DFT results

| compound | symmetry | functional | result |
|---|---|---|---|
| CuAg8 | C2/m, No. 12 | r²SCAN | electric field gradient Vzz at Cu -0.38 ×10²¹ V/m²; quadrupole asymmetry parameter for copper 0.33; absolute value of eQV_zz/h at the copper nucleus 2.03 MHz; maximum copper nuclear quadrupole resonance (NQR) frequency 1.03 MHz |
| InGaThBr6 | P-31c, No. 163 | r2SCAN+rVV10 | electric field gradient Vzz at In 1.35 ×10²¹ V/m²; quadrupole asymmetry parameter for indium 0.00; absolute value of eQV_zz/h at the indium nucleus 25.3 MHz; maximum indium nuclear quadrupole resonance (NQR) frequency 4.21 MHz; electric field gradient Vzz at Ga 0.47 ×10²¹ V/m²; quadrupole asymmetry parameter for gallium 0.00 |
| Mg4Cu2In5 | P2/m, No. 10 | r²SCAN | electric field gradient Vzz at Cu -2.77 ×10²¹ V/m²; quadrupole asymmetry parameter for copper 0.97; absolute value of eQV_zz/h at the copper nucleus 14.7 MHz; maximum copper nuclear quadrupole resonance (NQR) frequency 8.43 MHz |
| RbCe2SbS8 | Cm, No. 8 | r2SCAN+rVV10 | electric field gradient Vzz at Rb 2.28 ×10²¹ V/m²; quadrupole asymmetry parameter for rubidium 0.69; absolute value of eQV_zz/h at the rubidium nucleus 7.37 MHz; maximum rubidium nuclear quadrupole resonance (NQR) frequency 3.97 MHz; electric field gradient Vzz at Ce 7.64 ×10²¹ V/m²; quadrupole asymmetry parameter for cerium 0.61 |
| La4MgIn3 | I4/mmm, No. 139 | r²SCAN | electric field gradient Vzz at La 2.36 ×10²¹ V/m²; quadrupole asymmetry parameter for lanthanum 0.07; absolute value of eQV_zz/h at the lanthanum nucleus 11.7 MHz; maximum lanthanum nuclear quadrupole resonance (NQR) frequency 2.52 MHz; electric field gradient Vzz at Mg 0.19 ×10²¹ V/m²; quadrupole asymmetry parameter for magnesium 0.00 |
| ZrGa6Al | Cmmm | r²SCAN | electric field gradient Vzz at Zr 2.64 ×10²¹ V/m²; quadrupole asymmetry parameter for zirconium 0.07; absolute value of eQV_zz/h at the zirconium nucleus 11.2 MHz; maximum zirconium nuclear quadrupole resonance (NQR) frequency 3.37 MHz; electric field gradient Vzz at Al -2.40 ×10²¹ V/m²; quadrupole asymmetry parameter for aluminum 0.19 |
| SrCo2Al9 | I41/amd, No. 141 | r²SCAN | electric field gradient Vzz at Sr -2.64 ×10²¹ V/m²; quadrupole asymmetry parameter for strontium 0.00; absolute value of eQV_zz/h at the strontium nucleus 19.5 MHz; maximum strontium nuclear quadrupole resonance (NQR) frequency 3.24 MHz; electric field gradient Vzz at Co 1.19 ×10²¹ V/m²; quadrupole asymmetry parameter for cobalt 0.24 |
| Rb2Li3GaS4 | Ibam, No. 72 | r²SCAN | electric field gradient Vzz at Rb -0.81 ×10²¹ V/m²; quadrupole asymmetry parameter for rubidium 0.99; absolute value of eQV_zz/h at the rubidium nucleus 2.62 MHz; maximum rubidium nuclear quadrupole resonance (NQR) frequency 1.51 MHz; electric field gradient Vzz at Ga 1.09 ×10²¹ V/m²; quadrupole asymmetry parameter for gallium 0.25 |
| MnSn2I6 | P-31m | r2SCAN+U+rVV10 | electric field gradient Vzz at Mn -0.22 ×10²¹ V/m²; quadrupole asymmetry parameter for manganese 0.00; absolute value of eQV_zz/h at the manganese nucleus 1.74 MHz; maximum manganese nuclear quadrupole resonance (NQR) frequency 0.522 MHz; electric field gradient Vzz at Sn 1.10 ×10²¹ V/m²; quadrupole asymmetry parameter for tin 0.00 |
| CmCoH6 | R-3m, No. 166 | r²SCAN | electric field gradient Vzz at Co -1.36 ×10²¹ V/m²; quadrupole asymmetry parameter for cobalt 0.00; absolute value of eQV_zz/h at the cobalt nucleus 13.8 MHz; maximum cobalt nuclear quadrupole resonance (NQR) frequency 2.96 MHz; electric field gradient Vzz at H 1.08 ×10²¹ V/m²; quadrupole asymmetry parameter for hydrogen 0.37 |
| Rh2TaSi | I4/mmm, No. 139 | r²SCAN | electric field gradient Vzz at Si 3.32 ×10²¹ V/m²; quadrupole asymmetry parameter for silicon 0.00 |
| C17H16ClNO | P21 | r2SCAN+rVV10 | electric field gradient Vzz at O -14.6 ×10²¹ V/m²; quadrupole asymmetry parameter for oxygen 0.39; absolute value of eQV_zz/h at the oxygen nucleus 9.02 MHz; maximum oxygen nuclear quadrupole resonance (NQR) frequency 2.63 MHz; electric field gradient Vzz at N -7.26 ×10²¹ V/m²; quadrupole asymmetry parameter for nitrogen 0.28 |